Simulation summary

| Formula | Symmetry | Theory | Energy of mixing from B2NP and B2NAs in the R3m structure [meV/atom] |
|---|---|---|---|
| B4N2AsP | Pm, No. 6 | SevenNet-0 (machine-learned potential) | 2.441 |